Simulation summary

tetragonal CdZr2Mg2 (space group I4/mmm, tetragonal) was studied in optB86b-vdW, where its density of states within about 0.2 eV of the Fermi level equals 0.923 states/eV per atom.